Formula & Symmetry & Case & Functional & Remark & Result \\
\hline
B2 LuAu & Pm-3m & r2SCAN structure & LAK & - & resistivity–mean free path product, constant-λ approximation 10.8 ×10⁻¹⁶ Ω m² \\
hexagonal HfIrSn & P-62m, hexagonal & after r2SCAN structural relaxation & HSE & - & ρ₀λ product along a (constant mean free path approximation) 354 ×10⁻¹⁶ Ω m²; c-axis ρ₀λ figure of merit in the constant-mean-free-path approximation 13.3 ×10⁻¹⁶ Ω m²; resistivity-mean free path product ρλ in the constant-λ approximation (from the orientationally averaged conductivity) 37.1 ×10⁻¹⁶ Ω m² \\
Heusler LuNi2Sn & Fm-3m & r2SCAN structure & r2SCAN with spin–orbit coupling & - & resistivity–mean free path product, constant-λ approximation 13.1 ×10⁻¹⁶ Ω m² \\
YRh2Si2 & I4/mmm & - & GGA-PBEsol & not checked against measurements & ρ₀λ product along a (constant mean free path approximation) 19.0 ×10⁻¹⁶ Ω m²; c-axis ρ₀λ figure of merit in the constant-mean-free-path approximation 10.9 ×10⁻¹⁶ Ω m²; ρλ averaged over directions at constant λ 15.2 ×10⁻¹⁶ Ω m² \\
orthorhombic TiAs₂ & Pnnm, orthorhombic & relaxed using the r2SCAN functional, c the shortest axis and b the longest & r2SCAN with spin–orbit coupling & - & ρ₀λ product along a (constant mean free path approximation) 117 ×10⁻¹⁶ Ω m²; ρ₀λ product along b (constant mean free path approximation) 43.4 ×10⁻¹⁶ Ω m²; c-axis ρ₀λ figure of merit in the constant-mean-free-path approximation 59.1 ×10⁻¹⁶ Ω m²; resistivity-mean free path product ρλ in the constant-λ approximation (from the orientationally averaged conductivity) 61.8 ×10⁻¹⁶ Ω m² \\
hexagonal Zr₅NiSb₃ & P6₃/mcm, hexagonal & after r2SCAN structural relaxation & r2SCAN with spin–orbit coupling & - & ρ₀λ product along a (constant mean free path approximation) 34.9 ×10⁻¹⁶ Ω m²; c-axis ρ₀λ figure of merit in the constant-mean-free-path approximation 9.55 ×10⁻¹⁶ Ω m²; resistivity-mean free path product ρλ in the constant-λ approximation (from the orientationally averaged conductivity) 18.5 ×10⁻¹⁶ Ω m² \\
cubic HfIr₃ & Pm-3m, cubic & - & r²SCAN & not checked against measurements & resistivity–mean free path product, constant-λ approximation 8.44 ×10⁻¹⁶ Ω m² \\
hexagonal Ni₃Sn & - & - & HSE & not checked against measurements; this method has a lower state, which isn't used & ρ₀λ product along a (constant mean free path approximation) 18.0 ×10⁻¹⁶ Ω m²; c-axis ρ₀λ figure of merit in the constant-mean-free-path approximation 7.42 ×10⁻¹⁶ Ω m²; ρλ averaged over directions at constant λ 12.2 ×10⁻¹⁶ Ω m² \\
AuBe5-type ZrCu₅ & - & after r2SCAN structural relaxation & GGA-PBEsol & - & resistivity–mean free path product, constant-λ approximation 11.1 ×10⁻¹⁶ Ω m² \\
hexagonal Zr₃Cu₄Si₂ & P-62m, hexagonal & after r2SCAN structural relaxation & GGA-PBEsol & - & ρ₀λ product along a (constant mean free path approximation) 32.6 ×10⁻¹⁶ Ω m²; c-axis ρ₀λ figure of merit in the constant-mean-free-path approximation 31.2 ×10⁻¹⁶ Ω m²; resistivity-mean free path product ρλ in the constant-λ approximation (from the orientationally averaged conductivity) 32.1 ×10⁻¹⁶ Ω m² \\
orthorhombic CaAuAl & Pnma, orthorhombic & r2SCAN-optimized geometry with lattice parameters b < a < c & HSE & - & ρ₀λ product along a (constant mean free path approximation) 26.8 ×10⁻¹⁶ Ω m²; ρ₀λ product along b (constant mean free path approximation) 16.8 ×10⁻¹⁶ Ω m²; c-axis ρ₀λ figure of merit in the constant-mean-free-path approximation 19.6 ×10⁻¹⁶ Ω m²; resistivity-mean free path product ρλ in the constant-λ approximation (from the orientationally averaged conductivity) 20.3 ×10⁻¹⁶ Ω m² \\
orthorhombic Ca₂Pt₂Cd & Immm, orthorhombic & relaxed using the r2SCAN functional, a the shortest axis and c the longest & HSE & - & ρ₀λ product along a (constant mean free path approximation) 11.4 ×10⁻¹⁶ Ω m²; ρ₀λ product along b (constant mean free path approximation) 14.6 ×10⁻¹⁶ Ω m²; c-axis ρ₀λ figure of merit in the constant-mean-free-path approximation 20.6 ×10⁻¹⁶ Ω m²; resistivity-mean free path product ρλ in the constant-λ approximation (from the orientationally averaged conductivity) 14.7 ×10⁻¹⁶ Ω m² \\
hexagonal Os & P6₃/mmc, hexagonal & - & r²SCAN & not checked against measurements & ρ₀λ product along a (constant mean free path approximation) 6.52 ×10⁻¹⁶ Ω m²; c-axis ρ₀λ figure of merit in the constant-mean-free-path approximation 4.36 ×10⁻¹⁶ Ω m²; ρλ averaged over directions at constant λ 5.60 ×10⁻¹⁶ Ω m² \\
orthorhombic LiSrGe₂ & Pnma, orthorhombic & r2SCAN-optimized geometry with lattice parameters b < a < c & r2SCAN with spin–orbit coupling & - & ρ₀λ product along a (constant mean free path approximation) 25.1 ×10⁻¹⁶ Ω m²; ρ₀λ product along b (constant mean free path approximation) 22.0 ×10⁻¹⁶ Ω m²; c-axis ρ₀λ figure of merit in the constant-mean-free-path approximation 116 ×10⁻¹⁶ Ω m²; resistivity-mean free path product ρλ in the constant-λ approximation (from the orientationally averaged conductivity) 31.9 ×10⁻¹⁶ Ω m² \\
hexagonal V₂GaC & P6₃/mmc, hexagonal & - & RPBE & not checked against measurements & ρ₀λ product along a (constant mean free path approximation) 10.5 ×10⁻¹⁶ Ω m²; c-axis ρ₀λ figure of merit in the constant-mean-free-path approximation 18.1 ×10⁻¹⁶ Ω m²; ρλ averaged over directions at constant λ 12.2 ×10⁻¹⁶ Ω m² \\
C15 CuBe₂ & - & - & TASK & not checked against measurements & resistivity–mean free path product, constant-λ approximation 13.1 ×10⁻¹⁶ Ω m² \\